Computed values

SrCrSnAs₂ (C2/m, No. 12) by DFT-r2SCAN (remark: the magnetic order is undecided) => largest atomic moment 2.90 μB, magnetisation 0.09 T, size of the spin polarisation at Fermi level 16 %